We ran rev-vdW-DF2 on the reaction Al(EtCp)I2* → Al(EtCp)I* + I* on Al/Co-terminated CoAl(110) (remark: this method missed its lab check; a bond is so stretched that an adsorbate may be little more than its pieces; the barrier may be far too high, as the path may not begin at the reactant's lowest pose) and found that its activation barrier from the adsorbed reactant is 0.57 eV.